Calculated properties

β-phase Ga2O3 (C2/m) at a doping level of 1.6×10²¹ cm⁻³ (Hf substituting for 4.17% of the Ga atoms) (periodic array of neutral dopants, site beside 6 O, at the undoped r2SCAN lattice, site symmetry m, no spin-orbit coupling) was studied in LAK on r2SCAN geometries (remark: the same calculation in HSE06 missed its lab check), where its calculated dopant-induced band-gap change ΔEg between host-derived band edges equals 0.118 eV.
Within HSE06 on r2SCAN geometries, substitutional Ge_(1−x)In_x (Fd-3m, x = 3.12%, [In] = 1.4×10²¹ cm⁻³) (periodic array of neutral dopants, at the undoped r2SCAN lattice, no spin-orbit coupling, conduction band edge taken at L) (remark: this method missed its lab check; the band edge that is followed isn't the host's outermost in this method) is found to have a calculated dopant-induced band-gap change ΔEg between host-derived band edges of -0.114 eV.
Within LAK on r2SCAN geometries, InAs (F-43m) with Ge replacing 1.56% of the As atoms (2.8×10²⁰ cm⁻³) (periodic array of neutral dopants, at the undoped r2SCAN+rVV10 lattice, no spin-orbit coupling) (remark: the same calculation in HSE06 missed its lab check) is found to have a calculated dopant-induced band-gap change ΔEg between host-derived band edges of -0.047 eV.
Within LAK on r2SCAN geometries, β-phase Ga2O3 (C2/m) at a doping level of 3.2×10²¹ cm⁻³ (Sc substituting for 8.33% of the Ga atoms) (periodic array of neutral dopants, site beside 6 O, at the undoped r2SCAN lattice, no spin-orbit coupling) (remark: the same calculation in HSE06 missed its lab check) is found to have a calculated dopant-induced band-gap change ΔEg between host-derived band edges of 0.312 eV.